First-principles data

rev-vdW-DF2 predicts that the band of the antisymmetric Si-H stretch of SiH3 bonded to Ge (2 modes per cell) at the reacting site after the step SiH3CH3(g) → SiH3* + CH3* (at the two atoms of one dimer (bare Ge and bare Ge)) on otherwise hydrogen-saturated 2×1 silicon (001) surface (cell area 2.4 nm²) (remark: the product may have lower forms) has an intensity-weighted ⟨ν̃_harm⟩ of 2145 cm^-1.

r2SCAN+rVV10 gives the band of the bend of CH bonded to two C and Hf (mixed with the C-C stretch of CH bonded to two C and Hf; the highest in wavenumber of 5 such; 2 modes per cell) at the reacting site before the step O-H* + O-Hf(C5H5)(NMe2)2* → (O)2Hf(C5H5)(NMe2)* + HNMe2 (earlier: HfCp(NMe2)3 binds at O-H and loses NMe2 as HNMe2) on amorphous SiO2 with 4.1 OH/nm² (cell area 1.5 nm²) (remark: such values missed their lab check in r2SCAN+rVV10; one small patch, and a learned potential made the glass) an intensity-weighted ⟨ν̃_harm⟩ of 1465 cm^-1 and a harmonic frequency with H replaced by D of 1351 cm^-1.